Compound & System & Method & Remark & Result \\
\hline
SiH3CH3* dissociation into SiH2CH3* and H* on the Si-terminated (112) surface of tetragonal WSi2 with 8.0 preadsorbed Cl atoms per nm² & A = 1.24 nm² & optB88-vdW//rev-vdW-DF2 & the same calculation in rev-vdW-DF2 missed its lab check on clean surfaces' barriers; the surface itself rearranges; the layer rearranges into a higher form than its reference, and a lower one may exist; the layer rearranges into a lower form than its reference; the layer has a lower arrangement that the search missed; counts from the reactant's rearranged layer; the top may be too high, as its layer is in a higher form than the reactant's; may include a further rebuilding of the surface & reverse activation barrier from the separately adsorbed products 1.67 eV \\
the reaction Rh(CH2CHCH2)* → Rh* + CH2CHCH2* on Al/Rh-terminated RhAl(110) precovered with 3.0 Cl per nm² & 1.01 nm² cell & rev-vdW-DF2 & this method missed its lab check on clean surfaces' barriers; DFT didn't follow the whole path & reverse activation barrier from the separately adsorbed products 0.88 eV; ΔE_a,app (covered − clean), with gas-phase reference states 0.04 eV \\
decomposition of surface-bound SiH3Cl to surface-bound SiH2Cl and H on Si-terminated MnP-type RhSi(011) (b < a < c) bearing a Cl precoverage of 8.8 per nm² & A = 1.58 nm² & r2SCAN+rVV10//rev-vdW-DF2 & the same calculation in rev-vdW-DF2 missed its lab check on clean surfaces' barriers; the layer rearranges into a higher form than its reference, and a lower one may exist; an adsorbed state may be short-lived & reverse activation barrier from the separately adsorbed products 1.54 eV \\
NH* → H* + N* on NH-precovered Ir(211) (9.1 NH/nm²) & A = 1.09 nm² & r2SCAN+rVV10//rev-vdW-DF2 & the same calculation in rev-vdW-DF2 missed its lab check on clean surfaces' barriers; the layer rearranges into a higher form than its reference, and a lower one may exist; the barrier may be too high, as the path starts above the reactants' lowest state & reverse activation barrier from the separately adsorbed products 0.94 eV \\
reaction SiH2I2* → SiHI2* + H* on Si-terminated PtSi(011) (axes b < a < c) precovered with 17.7 Pt per nm² & A = 1.58 nm² & optB88-vdW//rev-vdW-DF2 & the same calculation in rev-vdW-DF2 missed its lab check on clean surfaces' barriers; a pose with a barely broken bond is lower; an adsorbed state may be short-lived; the saddle is mainly another motion than the bond's breaking & reverse activation barrier from the separately adsorbed products 1.04 eV \\
the reaction CH3OH* → CH3* + OH* on Rh(211) precovered with 9.4 CO per nm² & 1.07 nm² cell & rev-vdW-DF2 & this method missed its lab check on clean surfaces' barriers; the layer rearranges into a higher form than its reference, and a lower one may exist & reverse activation barrier from the separately adsorbed products 1.58 eV \\
Si3H8* → SiH3SiH2* + SiH3* on Co-precovered, Si-terminated CoSi2(111) (5.4 Co/nm²) & A = 1.12 nm² & rev-vdW-DF2 & this method missed its lab check on clean surfaces' barriers; the program warned about an electronic state; the path may rise further; only an estimate, as no saddle converged & reverse activation barrier from the separately adsorbed products 2.86 eV; TS energy vs. gas-phase reactant -2.71 eV \\
the reaction HCOOH* → HCO* + OH* on Ru(0001) precovered with 1.3 (Cp) per nm² & 1.59 nm² cell & rev-vdW-DF2 & this method missed its lab check on clean surfaces' barriers; an adsorbed state may be short-lived & reverse activation barrier from the separately adsorbed products 0.73 eV \\
Si3H8* → SiH3SiH2* + SiH3* on F-precovered, Si-terminated Mo3Si(110) (14.8 F/nm²) & A = 1.35 nm² & RPBE//rev-vdW-DF2 & the surface itself rearranges; the layer rearranges into a higher form than its reference, and a lower one may exist; the layer rearranges into a lower form than its reference; the layer has a lower arrangement that the search missed; counts from the reactant's rearranged layer; the top may be too high, as its layer is in a higher form than the reactant's; may include a further rebuilding of the surface; the barrier may be too low, as DFT didn't follow the whole path; an earlier saddle may be higher & reverse activation barrier from the separately adsorbed products 3.19 eV \\
the reaction MoOCl4* → MoOCl3* + Cl* on Mo(110) precovered with 10.7 O per nm² & 1.12 nm² cell & RPBE//rev-vdW-DF2 & the layer rearranges into a higher form than its reference, and a lower one may exist; an adsorbed state may be short-lived; it may split as it lands; a ligand has nearly left the adsorbed molecule; the layer has a lower arrangement that the search missed; the barrier may be far too high, as the path may not begin at the reactant's lowest pose; a lower path, on which other bonds change too, may exist & reverse activation barrier from the separately adsorbed products 1.84 eV \\
reaction Si2H6* → 2 SiH3* on Ni-terminated δ-Ni2Si(100) (axes b < a < c) precovered with 2.9 CH2CHCH2 per nm² & A = 1.05 nm² & r2SCAN+rVV10//rev-vdW-DF2 & the same calculation in rev-vdW-DF2 missed its lab check on clean surfaces' barriers; the layer rearranges into a higher form than its reference, and a lower one may exist; only an estimate, as no saddle converged & reverse activation barrier from the separately adsorbed products 1.29 eV; TS energy vs. gas-phase reactant -1.46 eV \\
reaction Si2H6* + F* → SiH3SiH2* + HF* on Ru/Si-terminated CsCl-type RuSi(110) precovered with 12.3 F per nm² & A = 0.97 nm² & RPBE//rev-vdW-DF2 & the surface itself rearranges; the layer rearranges into a lower form than its reference; a pose with a barely broken bond is lower; an adsorbate has partly split; an adsorbed state may be short-lived; the layer has a lower arrangement that the search missed; may include a further rebuilding of the surface; only an estimate, as no saddle converged & reverse activation barrier from the separately adsorbed products 0.98 eV \\
Si3H8* dissociation into SiH3SiHSiH3* and H* on Si-terminated NbSi2(10-12) with 5.2 preadsorbed I atoms per nm² & A = 1.53 nm² & optB88-vdW//rev-vdW-DF2 & the same calculation in rev-vdW-DF2 missed its lab check on clean surfaces' barriers; the surface itself rearranges; the layer rearranges into a higher form than its reference, and a lower one may exist & reverse activation barrier from the separately adsorbed products 0.93 eV \\
elementary step Si3H8* → SiH3SiHSiH3* + H* on CoSi(100) (Co/Si termination, CH2CHCH2 precoverage 3.4 nm⁻²) & A = 1.17 nm² & r2SCAN+rVV10//rev-vdW-DF2 & the same calculation in rev-vdW-DF2 missed its lab check on clean surfaces' barriers; the layer rearranges into a higher form than its reference, and a lower one may exist; the slab's lower magnetic state isn't used & reverse activation barrier from the separately adsorbed products 0.19 eV; TS energy vs. gas-phase reactant -1.64 eV \\
the reaction CO* → C* + O* on Al/Co-terminated CoAl(110) precovered with 6.6 CO per nm² & 0.91 nm² cell & r2SCAN+rVV10//rev-vdW-DF2 & the same calculation in rev-vdW-DF2 missed its lab check on clean surfaces' barriers; the layer rearranges into a higher form than its reference, and a lower one may exist; the energy of spin polarization is rev-vdW-DF2's; the slab's lower magnetic state isn't used & reverse activation barrier from the separately adsorbed products 2.03 eV \\
AlH(CH3)2* → AlH(CH3)* + CH3* on the (111) face of Al3Sc, Al/Sc-terminated, with 4.3 N(CH3)2 nm⁻² preadsorbed & A = 1.16 nm² & r2SCAN+rVV10//rev-vdW-DF2 & the same calculation in rev-vdW-DF2 missed its lab check on clean surfaces' barriers; the layer rearranges into a higher form than its reference, and a lower one may exist; the barrier may be far too high, as the path may not begin at the reactant's lowest pose; the surface itself rearranges & reverse activation barrier from the separately adsorbed products 1.38 eV \\
Si3H8* → SiH3SiH2* + SiH3* on the (111) face of NiSi, Ni/Si-terminated, with 1.7 CH2CHCH2 nm⁻² preadsorbed & A = 1.16 nm² & RPBE//rev-vdW-DF2 & getting through the layer probably has a higher barrier; the saddle is mainly another motion than the bond's breaking & reverse activation barrier from the separately adsorbed products 1.98 eV; TS energy vs. gas-phase reactant 1.03 eV; ΔE_a,app (covered − clean), with gas-phase reference states -0.11 eV \\
the reaction TaF5* → TaF4* + F* on Si-terminated TaSi2(10-12) precovered with 15.7 Si per nm² & 1.53 nm² cell & rev-vdW-DF2 & this method missed its lab check on clean surfaces' barriers; the surface itself rearranges; the layer rearranges into a lower form than its reference; the layer has a lower arrangement that the search missed; the layer is metastable & reverse activation barrier from the separately adsorbed products 0.20 eV \\
reaction H2* → 2 H* on Al-terminated RuAl(100) precovered with 3.7 N(CH3)2 per nm² & A = 1.07 nm² & rev-vdW-DF2 & this method missed its lab check on clean surfaces' barriers; the layer has a lower arrangement that the search missed; counts from the reactant's rearranged layer & reverse activation barrier from the separately adsorbed products 1.31 eV; TS energy vs. gas-phase reactant 0.86 eV; ΔE_a,app (covered − clean), with gas-phase reference states 0.06 eV \\
SiHCl3* dissociation into SiHCl2* and Cl* on the Si-terminated (112) surface of tetragonal MoSi2 with 6.5 preadsorbed Br atoms per nm² & A = 1.24 nm² & rev-vdW-DF2 & this method missed its lab check on clean surfaces' barriers; the surface itself rearranges; the layer rearranges into a higher form than its reference, and a lower one may exist; the layer has a lower arrangement that the search missed; the barrier may be too high, as the path starts above the reactants' lowest state; counts from the reactant's rearranged layer; the top may be too high, as its layer is in a higher form than the reactant's & reverse activation barrier from the separately adsorbed products 2.06 eV \\
the reaction SiH4* + F* → SiH3* + HF* on Si-terminated C54-TiSi2(111) precovered with 15.4 F per nm² & 1.36 nm² cell & rev-vdW-DF2 & this method missed its lab check on clean surfaces' barriers; the surface itself rearranges; the layer rearranges into a lower form than its reference; the layer has a lower arrangement that the search missed; may include a further rebuilding of the surface; the products may have a lower form, or attract; a lower path may have been missed & reverse activation barrier from the separately adsorbed products 0.00 eV \\
NiCl2* → NiCl* + Cl* on Si-terminated NiSi2(111) with 15.6 Si/nm² preadsorbed & A = 1.15 nm² & RPBE//rev-vdW-DF2 & an adsorbed state may be short-lived & reverse activation barrier from the separately adsorbed products 0.45 eV \\
reaction H2* → 2 H* on C-precovered (10.0 nm⁻²), Al-terminated Al3Ta(110) & A = 1.4 nm² & r2SCAN+rVV10//rev-vdW-DF2 & the same calculation in rev-vdW-DF2 missed its lab check on clean surfaces' barriers; the surface itself rearranges; the layer rearranges into a lower form than its reference; counts from the reactant's rearranged layer; may include a further rebuilding of the surface; the products may have a lower form, or attract; a lower path may have been missed & reverse activation barrier from the separately adsorbed products 1.33 eV \\
the reaction Si3H8* → SiH3SiHSiH3* + H* on Si-terminated IrSi(011) (axes b < a < c) precovered with 2.5 CH2CHCH2 per nm² & 1.57 nm² cell & r2SCAN+rVV10//rev-vdW-DF2 & the same calculation in rev-vdW-DF2 missed its lab check on clean surfaces' barriers; the layer rearranges into a higher form than its reference, and a lower one may exist; an adsorbate has partly split & reverse activation barrier from the separately adsorbed products 2.51 eV \\
the reaction AlH(CH3)2* → AlH(CH3)* + CH3* on Al/Ir-terminated IrAl(110) precovered with 15.6 Ir per nm² & 1.02 nm² cell & r2SCAN+rVV10//rev-vdW-DF2 & the same calculation in rev-vdW-DF2 missed its lab check on clean surfaces' barriers; a bond is so stretched that an adsorbate may be little more than its pieces; an adsorbed state may be short-lived; further bonds break past the saddle & reverse activation barrier from the separately adsorbed products 1.08 eV \\